Simulation summary

Formula  Space group  Case  Method  Remark  Isotropic ⁶⁹Ga hyperfine coupling a [MHz]  Axial ⁶⁹Ga hyperfine coupling b (A∥ = a + 2b) [MHz]
wurtzite GaN  P63mc  interstitial Mo, charge +1, spin 1/2, about C3v symmetry, nucleus: Ga with 4 N at 1.92 to 2.00 Å and 1 Mo at 2.69 Å, 2.69 Å from the atom with the most spin, mean of 3 alike  PBEsol on HSE06 geometries  the isotropic part lacks core polarization  9.30  -0.82
β-Ga2O3  C2/m, no. 12  Mo substitutional on Ga (MoGa), charge +1, spin 1, on the Ga site with 6 O at a mean 2.00 Å, about C1 symmetry, nucleus: Ga with 4 O at 1.83 to 1.85 Å, 3.38 Å from the atom with the most spin  DD-PBE0 on HSE06 geometries  the isotropic part lacks core polarization  29.1  1.49